[r2SCAN+rVV10//rev-vdW-DF2] the reaction Al(CH3)* → Al* + CH3* on Al/Ni-terminated NiAl(110) (remark: the same calculation in rev-vdW-DF2 missed its lab check): barrier height from the adsorbed reactant to the transition state = 1.69 eV
[r2SCAN+rVV10//rev-vdW-DF2] reaction Ru(C2H5)Cp(CO)2* → Ru(cyclo[CCHCHCHCH])(C2H5)(CO)2* + H* on Ru(10-15) precovered with 8.9 NH per nm², lateral cell area: 1.69 nm² (remark: the same calculation in rev-vdW-DF2 missed its lab check on clean surfaces' barriers): barrier height from the adsorbed reactant to the transition state = 1.10 eV, transition-state energy relative to the gas-phase reactant = -0.95 eV
[optB88-vdW//rev-vdW-DF2] dissociation of adsorbed RuCl(CO) into Ru(CO)* and Cl* on Al-terminated RuAl(100) (remark: the same calculation in rev-vdW-DF2 missed its lab check): barrier height from the adsorbed reactant to the transition state = 0.32 eV
[optB88-vdW//rev-vdW-DF2] the reaction MoH2(cyclo[C(CHCH3)CHCHCHCH])(EtCp)* → MoH2(EtCp)* + cyclo[C(CHCH3)CHCHCHCH]* on Mo(110) (remark: the same calculation in rev-vdW-DF2 missed its lab check): barrier height from the adsorbed reactant to the transition state = 0.18 eV
[optB88-vdW//rev-vdW-DF2] the reaction Ir(acac)3* → Ir(acac)2* + acac* on Ir(111) precovered with 1.2 acac per nm², 1.61 nm² cell, acac: acetylacetonate (remark: the same calculation in rev-vdW-DF2 missed its lab check on clean surfaces' barriers; the barrier may be far too high, as the path may not begin at the reactant's lowest pose; DFT didn't follow the whole path): barrier height from the adsorbed reactant to the transition state = 1.22 eV
[optB88-vdW//rev-vdW-DF2] reaction Ti(N(CH3)2)2(NH3)Cl* → Ti(N(CH3)2)2(NH3)* + Cl* on N/Ti-terminated TiN(100) (remark: the same calculation in rev-vdW-DF2 missed its lab check): barrier height from the adsorbed reactant to the transition state = 0.74 eV
[RPBE//rev-vdW-DF2] splitting of RhH(CO)₃* into co-products RhH(CO)₂* and CO* on the (111) face of rhodium: barrier height from the adsorbed reactant to the transition state = 0.26 eV
[RPBE//rev-vdW-DF2] CH₃* decomposition to CH₂* + H* over Mo/N-terminated β-Mo₂N(001): barrier height from the adsorbed reactant to the transition state = 0.76 eV
[r2SCAN+rVV10//rev-vdW-DF2] SiHCl* → SiCl* + H* on Co(0001) (remark: the same calculation in rev-vdW-DF2 missed its lab check; the path may rise further; only an estimate, as no saddle converged; further bonds break past the saddle): barrier height from the adsorbed reactant to the transition state = 0.31 eV
[optB88-vdW//rev-vdW-DF2] surface reaction SiH₃SiH_ads → SiH₃_ads + SiH_ads on CoSi₂(111), Si termination (remark: the same calculation in rev-vdW-DF2 missed its lab check; an earlier saddle may be higher): barrier height from the adsorbed reactant to the transition state = 0.58 eV
[rev-vdW-DF2] CH₃CHCH₃(ads) → CH₃CCH₃(ads) + H(ads) on C54-TiSi₂(131) (Si/Ti termination, a < b < c) (remark: this method missed its lab check): barrier height from the adsorbed reactant to the transition state = 0.74 eV
[r2SCAN+rVV10//rev-vdW-DF2] *Al(CH₃)I → *Al(CH₃) + *I on the Al/Sc-terminated Al₃Sc(111) facet (remark: the same calculation in rev-vdW-DF2 missed its lab check): barrier height from the adsorbed reactant to the transition state = 0.05 eV